Within r2SCAN, ScHfZn$_{3}$ [Cmcm] is found to have an energy of formation of -0.33 eV per atom.